Computed values

Q: What does MACE-MPA-0 (machine-learned potential) give for a neutral copper antisite on the antimony site (Cu_Sb) in Cu3SbTe4 (space group I-42m, #121) (40-atom cell, from the pure elements)?
A: The E_form is 0.4 eV.

Task: estimate the HSE06 result for a neutral Ta-on-Mo antisite in TiTaMo2Co12 (space group P-6m2) (48-atom cell, from the pure elements) (remark: doubtful: it includes the strain energy of another functional's geometry).
Answer: E_form -1.5 eV

Q: What does LDA give for a neutral Se vacancy (site 7 of 8) in TiSn2PtSe8 (space group P3m1) (36-atom cell, from the pure elements) (remark: doubtful: it includes the strain energy of another functional's geometry)?
A: The E_form is 1.3 eV.

Task: estimate the r²SCAN result for a neutral antimony interstitial (Sb_i) in Hf2Zr3Sb3 (space group P6_3/mcm, #193) (32-atom cell, from the pure elements).
Answer: E_form -1.3 eV

Task: estimate the PET-MAD-S 1.6 (machine-learned potential) result for a neutral arsenic vacancy (V_As) in Ga4NP2As (space group Pmm2, #25) (32-atom cell, from the pure elements).
Answer: E_form 2.4 eV

Task: estimate the HSE06 result for a neutral silicon vacancy (V_Si) in Ca2PtSi (space group R3m, #160) (28-atom cell, from the pure elements) (remark: doubtful: it includes the strain energy of another functional's geometry).
Answer: E_form 1.8 eV

Q: What does HSE06 give for a neutral copper vacancy (V_Cu) in CsNa2CuO2 (space group I4/mmm, #139) (30-atom cell, from the pure elements) (remark: doubtful: it includes the strain energy of another functional's geometry)?
A: The E_form is 2.3 eV.

Q: What does PBEsol+D3(BJ) give for a neutral arsenic interstitial (As_i) in InGa6AsSb6 (space group P1, #1) (42-atom cell, from the pure elements) (remark: doubtful: it includes the strain energy of another functional's geometry)?
A: The E_form is 1.6 eV.